Calculated properties

Li2AgF6 in C2/m; r2SCAN; shear modulus 33 GPa; Young's modulus 82 GPa